Computed values

Compound; System; Method; Remark; Thermodynamic (+2/0) level measured downwards from the conduction band minimum, with the site optimized separately for each charge state [eV]
an O vacancy in amorphous InGaZnO4 of low density (4.75 g/cm³); 168-atom sample no. 3; HISS; "a learned potential made the glass; not checked against measurements"; 0.45